First-principles data

With PBE+D3(BJ), we obtain for 3R-WSe2 a total (electronic + ionic) dielectric constant of 13.4. As measured, WSe2 (P63/mmc) has a static permittivity of 9 (along c).
With GGA-PBEsol, we obtain for GeSiO4 (P21) a total (electronic + ionic) dielectric constant of 4.8.
Calculations on alpha-NaS (P-62m) with GGA-PBEsol yield a total (electronic + ionic) dielectric constant of 7.2.
Calculations on ZnHgIn4S8 (F-43m) with GGA-PBE (remark: doubtful) yield a total (electronic + ionic) dielectric constant of 17.3.
With GGA-PBE, we obtain for Ba4HfZrSn2O12 (I4/mmm) a total (electronic + ionic) dielectric constant of 30.9.
With GGA-PBE, we obtain for In3Al3SbP2As3 (P31m) (remark: doubtful) a total (electronic + ionic) dielectric constant of 14.1.
With GGA-PBEsol, we obtain for InGaAlN3 (Cm) a total (electronic + ionic) dielectric constant of 10.8.
Calculations on Cd2SnGeO6 (R3) with GGA-PBEsol (remark: doubtful) yield a total (electronic + ionic) dielectric constant of 25.4.